According to LC-ωPBE-D3(BJ)/SMD//B3LYP-D4, the forward reaction of the aqueous equilibrium Si(OH)₂(CH₃)(OSi(OH)₃) + H₂O₂ ⇌ Si(OH)₂(CH₃)(OOH) + Si(OH)₄ (purely implicit solvation in pure water, undissociated molecules at 1 M) (remark: checked against only a few measurements) has a Gibbs energy of reaction at 25 °C of 28.9 kJ/mol.